Calculated properties

the aqueous ligand exchange [Ir(H2O)6]³⁺ + C2O4²⁻ → [Ir(C2O4)(H2O)4]⁺ + 2 H2O (ligand, in any protonation state: oxalate) was studied in LC-ωPBE-D3(BJ)/SMD//B3LYP-D4 with no outer waters (remark: the same calculation in ωB97M-V/SMD missed its lab check; the method's mean absolute error on like measurements is 10.4 log units), where its log10 K_assoc at T = 25 °C equals 26.7.

the conversion of aqueous [Cu(H2O)6]²⁺ to [Cu(C5H8NO2)(H2O)3]⁺ with uptake of one C5H8NO2⁻ and loss of 3 H2O (ligand, in any protonation state: L-prolinate) was studied in ωB97M-V/SMD//B3LYP-D4 with 12 explicit outer waters (remark: this method missed its lab check; the method's mean absolute error on like measurements is 2.5 log units), where its log10 K_assoc at T = 25 °C equals 13.8 and its Δ_rG° at 25 °C equals -78.7 kJ/mol.

Within ωB97M-V/SMD//B3LYP-D4 with no outer waters, the reaction of [Ce(H2O)8]³⁺ with NO2⁻ in water to give [Ce(NO2)(H2O)7]²⁺ and H2O (ligand, in any protonation state: nitrite) (remark: this method missed its lab check; the method's mean absolute error on like measurements is 9.3 log units) is found to have a log10 K_assoc at T = 25 °C of 6.2 and a Δ_rG° at 25 °C of -35.5 kJ/mol.

[Rh(H2O)6]³⁺(aq) + SO4²⁻(aq) ⇌ [Rh(SO4)(H2O)5]⁺(aq) + H2O (ligand, in any protonation state: sulfate) was studied in ωB97M-V/SMD//B3LYP-D4 with no outer waters (remark: this method missed its lab check; the method's mean absolute error on like measurements is 9.3 log units), where its log10 K_assoc at T = 25 °C equals 20.0 and its Δ_rG° at 25 °C equals -114.4 kJ/mol.

Within ωB97M-V/SMD//B3LYP-D4 with 12 explicit outer waters, the aqueous-phase ligand exchange [VO(H2O)5]²⁺ + SO4²⁻ → [VO(SO4)(H2O)4] + H2O (ligand, in any protonation state: sulfate) (remark: this method missed its lab check; the method's mean absolute error on like measurements is 2.5 log units; a structure keeps a stray imaginary mode) is found to have a log10 K_assoc at T = 25 °C of 3.3 and a Δ_rG° at 25 °C of -18.7 kJ/mol.

Within PBE0-D3(BJ)/SMD//B3LYP-D4 with 12 explicit outer waters, the aqueous equilibrium [Mn(SO4)(H2O)5] + SO4²⁻ ⇌ [Mn(SO4)2(H2O)4]²⁻ + H2O (ligand, in any protonation state: sulfate) (remark: the same calculation in ωB97M-V/SMD missed its lab check; the method's mean absolute error on like measurements is 3.3 log units) is found to have a log10 K_assoc at T = 25 °C of -0.1.

Within LC-ωPBE-D3(BJ)/SMD//B3LYP-D4 with no outer waters, [Ru(C6H5N3)(H2O)5]³⁺ + C6H5N3 ⇌ [Ru(C6H5N3)2(H2O)4]³⁺ + H2O in water (ligand, in any protonation state: benzotriazole) (remark: the same calculation in ωB97M-V/SMD missed its lab check; the method's mean absolute error on like measurements is 10.4 log units) is found to have a log10 K_assoc at T = 25 °C of 8.1.

[Cu(H2O)4]⁺(aq) + C5H10NO2S⁻(aq) ⇌ [Cu(C5H10NO2S)(H2O)2](aq) + 2 H2O (ligand, in any protonation state: L-methioninate) was studied in DLPNO-CCSD(T)/CBS//B3LYP-D4 plus ωB97M-V/SMD solvation with no outer waters (remark: the same calculation in ωB97M-V/SMD missed its lab check; the method's mean absolute error on like measurements is 9.5 log units), where its log10 K_assoc at T = 25 °C equals 14.1.